DFT results

compound & theory & remark & relative energy of substitutional O, referenced to the most stable O state there [eV] & interstitial O energy relative to the most stable O site there [eV] \\
\hline
O diffusion along the Σ17 (530)[001] symmetric tilt grain boundary in bcc Mo & PBEsol & the same calculation in r2SCAN missed its lab check & 0.98 & 0.00 \\